Calculated properties

We ran optB88-vdW on monoclinic Hf1 S2 in C2/m, No. 12 and found that its calculated VBM–CBM gap is 1.0 eV. Experimentally, Hf1 S2 (P-3m1) has a band gap of 1.9 eV.

We ran HISS on Lu2AgC in R-3m and found that its calculated VBM–CBM gap is 0.0 eV.